Computed values

We ran DFT (PBEsol) on the (11-20) face of hcp gold (P6_3/mmc, no. 194) (d_slab = 5.7 Å) and found that its WF is 5.2 eV. Measurements on Au (Fm-3m) find a work function of 5.1 eV (approximate). When the (10-10) face of Al2Ir3Mn (P-3m1, no. 164) (d_slab = 7.3 Å) is calculated with r2SCAN meta-GGA (remark: doubtful), the WF is 4.8 eV. When the (001) surface of RhPt8Al2 (C2/m) (11.8 Å film) is calculated with r²SCAN+SOC, the WF is 4.8 eV. We ran r2SCAN meta-GGA on the (110) face of Pt4W (I4/m, no. 87) (d_slab = 8.8 Å) and found that its WF is 5.0 eV. When the (0001) face of OSc6Sn2 (P-3m1, no. 164) (d_slab = 20.4 Å) is calculated with HISS, the WF is 4.0 eV. We ran r2SCAN meta-GGA on the (110) surface of TiTa2Nb2 (C2/m) (13.0 Å film) and found that its WF is 4.0 eV. We ran BEEF-vdW on the (101) face of Ga3Ni2Ru (P4/mmm, no. 123) (d_slab = 8.4 Å) and found that its WF is 4.7 eV. When the (100) face of NiSiTa (Pnma, no. 62) (d_slab = 9.2 Å) is calculated with MVS, the WF is 5.0 eV. When a substitutional Al impurity at the Ge site (Al(Ge)) in a sheet of germanium monoselenide (x_Al = 11.1%) is calculated with TASK (remark: doubtful), the WF is 3.0 eV. When the (110) face of HfPdRhSn (F-43m, no. 216) (d_slab = 4.6 Å) is calculated with r²SCAN+SOC, the WF is 4.1 eV. We ran HISS on the (100) face of Ag3Au2Pd2 (C2/m, no. 12) (d_slab = 8.8 Å) (remark: doubtful) and found that its WF is 4.4 eV. When the (110) face of AgZn2Zr (Fm-3m, no. 225) (d_slab = 9.0 Å) is calculated with DFT (PBEsol), the WF is 4.4 eV. When the (100) face of FeGeHf (I4/mmm, no. 139) (d_slab = 7.5 Å) is calculated with r2SCAN meta-GGA (remark: doubtful), the WF is 4.5 eV. When the (100) face of Cr5V (Cmmm, no. 65) (d_slab = 12.0 Å) is calculated with DFT (PBEsol), the WF is 4.9 eV. We ran AM05 on the (010) face of AgAu2Ca2In3Y (Amm2, no. 38) (d_slab = 20.3 Å) and found that its WF is 2.5 eV. We ran HSE06 hybrid DFT on a slab model of the (11-20) surface of AuCoIn2Sb2 (thickness: approx. 9 Å, indexing: ordered cell, substitution: Ga for outermost In) and found that its WF is 4.6 eV.